Calculated properties

crystal; symmetry; case; theory; result
NiC4N2H8O4; C2/m, No. 12; F(O) defect, 1 in 8; SCAN+rVV10; "cell spin magnetic moment 5 μ_B; highest spin magnetic moment among all atomic sites 1.675 μ_B"
Au5Ag; Amm2, No. 38; V(Au)^0 defect (site 3 of 5), 36-atom cell; HSE06 hybrid DFT; electronic density of states near the Fermi level (within about 0.4 eV) 0.257 states/eV per atom
D019 MoCo3; P6_3/mmc, No. 194; Mn(Mo) defect, 1 in 6; DFT (PBEsol); substitutional energy 0.87 eV
PtPd3Ni4; I4/mmm, No. 139; (100) face, 9.4 Å film; AM05; electron work function 4.91 eV
BeCd2O3; Cmc2_1, No. 36; (110) face, 10.0 Å film; SevenNet-l3i5 (machine-learned potential); specific surface energy 1.63 J m⁻²
CaAl2O4; P2_1/m, No. 11; Nb(Al) defect (site 2 of 2), 1 in 8; r2SCAN meta-GGA; cell spin magnetic moment 2 μ_B
Sr2CaP2O8; R-3m; -; GW (G₀W₀@r²SCAN); computed energy gap 8.53 eV
HfTi2N4; Cmcm, No. 63; -; HSE06 hybrid DFT; electronic density of states near the Fermi level (within about 0.4 eV) 0.030 states/eV per atom